When an O atom (bonded to 2 Si at 1.61 to 1.62 Å with an angle of 146°; 5.2 Å from the defect's centre; 6.0 Å into the amorphous SiO2 from the other interface) at an O vacancy (charge 0; 4.6 Å into the amorphous SiO2 from the interface) in a stack of SiO2 on 4H-SiC(1-100) is calculated with PBEsol ΔSCF on HSE06 geometries (remark: atoms' shifts narrowly missed their lab check; one small model of the interface), the O 1s core-level shift (CLS) referenced to the same atom in the defect-free cell is -0.02 eV, the contribution of initial-state effects to the oxygen 1s XPS shift compared with the same atom without the defect is -0.01 eV and the final-state (screening) contribution to the O 1s binding energy shift relative to the same atom in the defect-free structure is -0.01 eV.
We ran PBEsol ΔSCF on HSE06 geometries on an O atom (bonded to 4 Ga at 1.85 to 2.17 Å; 5.0 Å from the defect's centre; 3.4 Å into the β-Ga2O3 from the interface) at an O vacancy (charge 0; 3.1 Å into the β-Ga2O3 from the interface) in a stack of amorphous Al2O3 on β-Ga2O3(-201) (remark: atoms' shifts narrowly missed their lab check; one small model of the interface; the glass has partly ordered) and found that its EB shift of O 1s referenced to the mean line in β-Ga2O3 without the defect is 0.07 eV, its initial-state part of the O 1s shift (relative to the mean line inside the β-Ga2O3 without the defect) is -0.01 eV and its final-state (screening) part of the O 1s shift (relative to the mean line inside the β-Ga2O3 without the defect) is 0.08 eV.
When an O atom (bonded to 2 Si at 1.62 to 1.66 Å with an angle of 118°; 5.2 Å from the defect's centre; 1.2 Å into the amorphous SiO2 from the interface) at an O vacancy (charge -1; spin moment 1 μB; 2.5 Å into the monoclinic HfO2 from the interface) in a stack of monoclinic HfO2(001) on amorphous SiO2 is calculated with HSE06 ΔSCF (remark: atoms' shifts narrowly missed their lab check; one small model of the interface; the mean of any spin-split line; includes this model's interface dipole), the O 1s core-level shift relative to the mean binding energy inside the defect-free monoclinic HfO2 is 1.02 eV.
We ran r²SCAN ΔSCF on an O atom (neighbours Ga at 1.86 Å (which has 5 O), Ga at 1.92 Å (6 O), Ga at 1.95 Å (5 O)) in a-Ga2O3 (pristine structure from quench run 7) (remark: not checked against measurements; a learned potential made the glass) and found that its EB(O 1s) − ⟨EB(O 1s, defect-free film)⟩ is -0.99 eV.
We ran LAK ΔSCF on r²SCAN geometries on an O atom (neighbours Zn at 1.93 Å (which has 4 O), Zn at 1.96 Å (4 O), In at 2.16 Å (6 O), Zn at 2.28 Å (5 O); 3.98 Å from the defect) at an O vacancy (charge 0; the missing O was bonded to 1 In and 3 Zn; nearest metals Zn at 1.5 Å, Zn at 1.7 Å, Zn at 1.8 Å, In at 2.8 Å and In at 2.9 Å) in a-InZnO (In:Zn = 1:2) (remark: not checked against measurements; a learned potential made the glass) and found that its EB(O 1s) − ⟨EB(O 1s, defect-free film)⟩ is -0.19 eV.
When an O atom (bonded to 1 Si at 1.60 Å and 1 Zr at 2.00 Å with an angle of 102°; 2.3 Å from the defect's centre; 1.4 Å into the amorphous SiO2 from the interface) at interstitial H (charge -1; 2.5 Å into the amorphous SiO2 from the interface) in a stack of amorphous ZrO2 film on amorphous SiO2 is calculated with PBEsol ΔSCF on HSE06 geometries (remark: atoms' shifts narrowly missed their lab check; one small model of the interface; includes this model's interface dipole), the O 1s binding energy shift relative to the average inside the defect-free amorphous ZrO2 is -0.08 eV, the ΔE_init(O 1s) relative to the mean binding energy inside defect-free a-ZrO2 is -0.92 eV and the core-hole relaxation contribution to the O 1s chemical shift vs. the defect-free a-ZrO2 interior average is 0.84 eV.
We ran r²SCAN ΔSCF on an O atom (neighbours Ga at 1.80 Å (which has 4 O), Ga at 1.89 Å (5 O), Ga at 1.97 Å (5 O)) in amorphous In-Ga-Zn oxide (In:Ga:Zn = 1:2:1) (defect-free, quenched sample 8) (remark: not checked against measurements; a learned potential made the glass) and found that its EB(O 1s) − ⟨EB(O 1s, defect-free film)⟩ is 0.21 eV.
When an O atom (bonded to 1 H at 0.97 Å and 2 Hf at 2.13 to 2.18 Å; bonded to the added H; 4.4 Å into the amorphous HfO2 from the interface) at an O vacancy with added H (charge +3; 5.1 Å into the amorphous HfO2 from the interface) in a stack of amorphous HfO2 on amorphous InGaZn4O7 is calculated with HSE06 ΔSCF (remark: atoms' shifts narrowly missed their lab check; one small model of the interface; includes a wider rearrangement of the stack; atoms move off their sites; the passivant doesn't stay bonded at the defect; the defect has rebonded away from its first site), the O 1s core-level shift (CLS) referenced to the same atom in the defect-free cell is 2.58 eV.
When an O atom (neighbours Zn at 1.92 Å (which has 3 O), In at 2.08 Å (5 O), In at 2.15 Å (5 O), In at 2.57 Å (5 O); 2.55 Å from the defect) at an O vacancy holding one H (charge -1; as H on metal; the missing O was bonded to 4 In; nearest metals In at 1.7 Å, In at 1.8 Å, In at 2.2 Å, In at 2.4 Å and Zn at 3.2 Å) in amorphous In-Ga-Zn oxide (In:Ga:Zn = 5:1:3) is calculated with HSE06 ΔSCF on r²SCAN geometries (remark: not checked against measurements; a learned potential made the glass; it may ionize in a larger cell; metals trap two of the electrons, and in HSE06 such forms are almost never as stable as charge +1; without the cell's charged background, about 0.2 eV higher per unit of positive charge), the EB(O 1s) − ⟨EB(O 1s, defect-free film)⟩ is -0.70 eV.
When an O atom (neighbours Ga at 1.88 Å (which has 4 O), Zn at 2.00 Å (4 O), In at 2.21 Å (6 O), Zn at 2.35 Å (4 O)) in amorphous oxide with a metal composition of In:Ga:Zn = 1:1:4 (pristine structure from quench run 6) is calculated with HSE06 ΔSCF on r²SCAN geometries (remark: not checked against measurements; a learned potential made the glass), the EB(O 1s) − ⟨EB(O 1s, defect-free film)⟩ is 0.38 eV.
We ran HSE06 ΔSCF on an O atom (bonded to 3 Al at 1.79 to 1.85 Å; 2.6 Å from the defect's centre; 1.1 Å into the amorphous Al2O3 from the interface at the N face (000-1) of GaN) at an N vacancy (charge +1; 0.9 Å into the GaN from the interface at the N face (000-1) of GaN) in a stack of Al2O3 on GaN(0001) (remark: atoms' shifts narrowly missed their lab check; one small model of the interface; the glass has partly ordered) and found that its O 1s core-level shift (CLS) referenced to the same atom in the defect-free cell is 0.88 eV.
When an O atom (bonded to 2 Si at 1.62 to 1.66 Å with an angle of 136°; 3.6 Å from the defect's centre; 0.5 Å into the amorphous SiO2 from the interface) at a Si dangling bond (backed by three Si, a centre of the Pb family) (charge 0; spin moment 1 μB; 1.1 Å into the Si from the interface) in a stack of SiO2 on Si(111) is calculated with r²SCAN ΔSCF on HSE06 geometries (remark: atoms' shifts narrowly missed their lab check; one small model of the interface; the mean of any spin-split line), the O 1s binding energy shift relative to the average inside the defect-free amorphous SiO2 is -1.10 eV.
When an O atom (neighbours Ga at 1.87 Å (which has 4 O), Ga at 1.92 Å (5 O), In at 2.10 Å (6 O); 2.48 Å from the defect) at an O vacancy (charge +2; the missing O was bonded to 1 In and 2 Ga; nearest metals Ga at 2.1 Å, In at 2.2 Å, Ga at 2.6 Å, Ga at 2.8 Å and In at 3.6 Å) in a-InGaO (In:Ga = 2:1) is calculated with LAK ΔSCF on r²SCAN geometries (remark: not checked against measurements; a learned potential made the glass; includes a lasting rearrangement of the glass; without the cell's charged background, about 0.2 eV higher per unit of positive charge), the EB(O 1s) − ⟨EB(O 1s, defect-free film)⟩ is 0.48 eV.
When an O atom (bonded to 2 Si at 1.61 to 1.65 Å with an angle of 148°; 2.2 Å from the defect's centre; 1.1 Å into the amorphous SiO2 from the Si/SiO2 interface at the channel's upper face) at an O vacancy (charge 0; 0.1 Å into the amorphous SiO2 from the Si/SiO2 interface at the channel's upper face) in a stack of Si(001)/SiO2/ZrO2 stack is calculated with PBEsol ΔSCF on HSE06 geometries (remark: atoms' shifts narrowly missed their lab check; one small model of the interface), the O 1s core-level shift (CLS) referenced to the mean binding energy within the a-SiO2 on the channel's upper side in the absence of the defect is -0.57 eV, the ΔEIS(O 1s) relative to the mean line in defect-free amorphous SiO2 on the channel's upper face is 0.05 eV and the relaxation (final-state) component of the O 1s BE shift with respect to the mean line in the undefected amorphous SiO2 on the channel's upper face is -0.62 eV.
When an O atom (in C3H9O5Si; bonded to 2 O) of the adsorbed product of the step O-SiMe(OMe)2* + O3 → O-Si(OMe)2(OOOMe)* (earlier: SiMe(OMe)3 binds at O-H and loses OMe as MeOH) on α-cristobalite SiO2(101) surface with 4.9 single silanol groups per nm² (areal coverage of 0.61 per square nanometer) is calculated with r²SCAN ΔSCF on r²SCAN+rVV10 geometries (remark: not checked against measurements; the product may have lower forms; less sure, as electrons probably drifted into a level that the hole pulls down), the ΔEB(O 1s) vs. gaseous O3 (O bonded to 2 O) is -6.57 eV and the ΔBE_fs(O 1s) relative to O bonded to 2 O in gas-phase O3 is -2.23 eV.
We ran RPBE ΔSCF on r²SCAN+rVV10 geometries on an O atom (bonded to 2 O) of intact adsorbed O3 on TaN(100) (cubic, clean, distorted) (areal coverage of 0.65 per square nanometer) (remark: not checked against measurements; the thin slab distorts; the surface is metastable, as it has a lower form; the slab is probably too thin, so it may be 0.4 eV off; at best metastable, as a reacted form is lower) and found that its core-level O 1s binding-energy shift (relative to O bonded to 2 O in gaseous O3, after adding the adsorbate-free surface's work function) is -11.45 eV.
We ran r²SCAN ΔSCF on an O atom (of a hydroxyl; neighbours Zn at 2.00 Å (which has 4 O), Zn at 2.06 Å (4 O), Ga at 2.12 Å (3 O); H at 0.996 Å; 1.0 Å from the defect) at interstitial H (charge -1; as a hydroxyl; nearest metals Zn at 2.5 Å, Ga at 2.5 Å, Zn at 2.6 Å, Ga at 2.7 Å and Zn at 2.8 Å) in amorphous Ga-Zn oxide (Ga:Zn = 1:2) (remark: a learned potential made the glass; it may ionize in a larger cell; metals trap two of the electrons, and in HSE06 such forms are almost never as stable as charge +1; without the cell's charged background, about 0.2 eV higher per unit of positive charge) and found that its EB(O 1s) − ⟨EB(O 1s, defect-free film)⟩ is 0.95 eV.
We ran LAK ΔSCF on r²SCAN geometries on an O atom (neighbours Ga at 1.82 Å (which has 4 O), Ga at 1.84 Å (3 O), Ga at 1.88 Å (5 O); 2.59 Å from the defect) at an O vacancy holding two H (charge 0; as two H on metals; the missing O was bonded to 3 Ga; nearest metals Ga at 1.7 Å, Ga at 1.9 Å, Ga at 2.3 Å, Ga at 3.3 Å and Ga at 3.4 Å) in a-GaZnO (Ga:Zn = 5:1) (remark: not checked against measurements; a learned potential made the glass) and found that its EB(O 1s) − ⟨EB(O 1s, defect-free film)⟩ is 0.04 eV.
When an O atom (neighbours Ga at 1.86 Å (which has 4 O), Zn at 2.00 Å (4 O), Zn at 2.01 Å (2 O), Zn at 2.31 Å (4 O); 2.87 Å from the defect) at an O vacancy with one H 2.3 Å away (charge -1; as H on metal; the missing O was bonded to 1 Ga and 3 Zn; the metals nearest to the vacant site are Zn at 1.3 Å, Ga at 1.5 Å, Zn at 2.0 Å, Zn at 2.4 Å and Zn at 3.5 Å) in a-GaZnO (Ga:Zn = 1:5) is calculated with LAK ΔSCF on r²SCAN geometries (remark: not checked against measurements; a learned potential made the glass; metals trap two of the electrons, and in HSE06 such forms are almost never as stable as charge +1; without the cell's charged background, about 0.2 eV higher per unit of positive charge), the EB(O 1s) − ⟨EB(O 1s, defect-free film)⟩ is 0.25 eV.
We ran r²SCAN ΔSCF on HSE06 geometries on an O atom (bonded to 2 Zn at 1.97 to 2.09 Å and 1 In at 2.18 Å; 3.8 Å from the defect's centre; 6.9 Å into the amorphous InGaZn4O7 from the interface) at N on O's site with added H (charge 0; 6.8 Å into the amorphous InGaZn4O7 from the interface) in a stack of amorphous Al2O3 film on amorphous InGaZn4O7 (remark: atoms' shifts narrowly missed their lab check; one small model of the interface; includes a wider rearrangement of the stack) and found that its O 1s core-level shift (CLS) referenced to the same atom in the defect-free cell is -0.06 eV.
We ran RPBE ΔSCF on r²SCAN+rVV10 geometries on an O atom (in C5MoO5; bonded to C, and to 3 Ta of the surface; one of 3 alike) of the adsorbed product of the step Mo(CO)6 → Mo(CO)5* + CO* on bare Ta(110) (coverage 0.81 per nm²) (remark: not checked against measurements; the product may have lower forms) and found that its O 1s XPS chemical shift (work function of the adsorbate-free surface added) from O bound to C in gas-phase molybdenum hexacarbonyl is -2.79 eV.
When an O atom (neighbours Ga at 1.86 Å (which has 4 O), Zn at 2.00 Å (4 O), In at 2.19 Å (5 O), In at 2.57 Å (4 O); 2.23 Å from the defect) at an O vacancy (charge 0; the missing O was bonded to 2 In and 1 Ga; nearest metals In at 1.5 Å, In at 2.0 Å, Ga at 2.1 Å, Ga at 3.2 Å and Zn at 3.4 Å) in amorphous oxide with a metal composition of In:Ga:Zn = 2:1:2 is calculated with LAK ΔSCF on r²SCAN geometries (remark: not checked against measurements; a learned potential made the glass), the EB(O 1s) − ⟨EB(O 1s, defect-free film)⟩ is -0.04 eV.
We ran HSE06 ΔSCF on an O atom (bonded to 1 Si at 1.66 Å and 1 As at 1.80 Å with an angle of 115°; bonded to the added As; 1.0 Å into the amorphous Si3N4 from the interface) at a Si dangling bond (backed by two N and one O) with As in place of the Si (charge 0; 0.4 Å into the amorphous Si3N4 from the interface) in a stack of layer of SiO2 on top of Si3N4 (remark: atoms' shifts narrowly missed their lab check; one small model of the interface) and found that its O 1s core-level shift (CLS) referenced to the same atom in the defect-free cell is -0.59 eV.
When an O atom (bonded to 1 Si at 1.67 Å and 1 Al at 1.77 Å with an angle of 127°; 2.3 Å from the defect's centre; 0.9 Å into the amorphous Al2O3 from the interface at the Si face (0001) of 4H-SiC) at an O vacancy (charge +2; 2.9 Å into the amorphous Al2O3 from the interface at the Si face (0001) of 4H-SiC) in a stack of Al2O3 on a 4H-SiC(0001) substrate is calculated with PBEsol ΔSCF on HSE06 geometries (remark: atoms' shifts narrowly missed their lab check; one small model of the interface; includes a wider rearrangement of the stack; atoms move off their sites), the O 1s binding energy shift relative to the average inside the defect-free amorphous Al2O3 is -0.53 eV, the ΔE_init(O 1s) relative to the mean binding energy inside defect-free a-Al2O3 is 0.01 eV and the core-hole relaxation contribution to the O 1s chemical shift vs. the defect-free a-Al2O3 interior average is -0.54 eV.